Simulation summary

| Compound | Symmetry | Method | Maximum site-projected spin moment [μ_B] |
|---|---|---|---|
| BaInO6Ti2 | Cm, monoclinic | HSE06 | 0.362 |